formula & system & method & remark & free-surface segregation energy, ΔE$_{seg}$^FS, relative to substitutional solute in bulk Ir, for the lowest-energy site on either fracture surface (negative = segregation favored) [eV] \\
\hline
Th at the Σ5 (001) twist grain boundary in fcc Ir & one solute atom per 0.74 nm² & DFT (r2SCAN) & not checked against measurements & -5.29 \\